Calculations on MgCdGe2P4 (No. 82) (temperature: 600, bands: hse06, doping: 19) with Boltzmann transport at a constant relaxation time (r2SCAN's bands fitted to HSE06's, with spin-orbit coupling) yield an n-type Seebeck coefficient S (10¹⁹ cm⁻³, 600 K, CRTA) of -425 μV K⁻¹, a conductivity effective mass m*c for 10¹⁹ cm⁻³ n-type doping at 600 K of 0.43 m0, a complexity factor at 600 K under 10¹⁹ cm⁻³ electron doping of 5.7, a (S²σ)_max for electron doping (CRTA, τ = 10 fs, T = 600 K) of 58.1 μW/(cm K²), a doping-optimised n-type power factor along the most favourable axis at 600 K for a 10 fs scattering time of 59.3 μW/(cm K²) and an n-type power factor anisotropy at 600 K (best-axis peak over worst-axis value at the same doping) of 1.1.
With phonons alone in r2SCAN, at 300 K, we obtain for Sc5SbTe4 (No. 166) an electron λ_mfp (300 K, r2SCAN) of 5.4 nm.
With r2SCAN, we obtain for α-MgPd3 a modulus of rigidity (G) of 43 GPa and an E-modulus of 116 GPa.
Calculations on Pd5InSe2 (I4/mmm) with phonons alone in r2SCAN, at 300 K yield a r2SCAN electron mean free path at 300 K, including any spin-orbit correction of 5.0 nm and a phonon-limited electrical resistivity at 300 K (r2SCAN, including any spin-orbit correction) of 56.72 μΩ cm.
With B3LYP, of the electrons alone, at long wavelengths, we obtain for Zn2HfO4 (No. 91) a Δn of 0.003 and an optical refractive index of 1.969.
With r2SCAN, we obtain for BaPuO3 (barium plutonate) (No. 62) (remark: the magnetic order is undecided) a largest atom-resolved magnetic moment of 3.56 μ_B, a μ_0M_s of 0.55 T and an energy of the lowest non-ferromagnetic order relative to the ferromagnetic state of 0.0 meV per magnetic atom.
Calculations on skutterudite Sn3Ir2S3 (R-3) with r2SCAN yield a B0 of 114 GPa.
With Boltzmann equation in r2SCAN, we obtain for Ca3CdO4 (No. 44) a ratio of coherence conductivity κc to total lattice thermal conductivity κL at 300 K (BTE with the r2SCAN functional) of 2.00 %, an anisotropy factor κ_lat(max)/κ_lat(min) at T = 300 K from the BTE with the r2SCAN meta-GGA of 2.11, a minimum principal component of κph(300 K) from the BTE at the r²SCAN level of 8.79 W/(m K), a mean fractional phonon linewidth ⟨Γ/ω⟩ at T = 300 K from r²SCAN of 1.7 % and a r2SCAN BTE lattice thermal conductivity at 300 K, averaged over x, y and z of 12.95 W/(m K).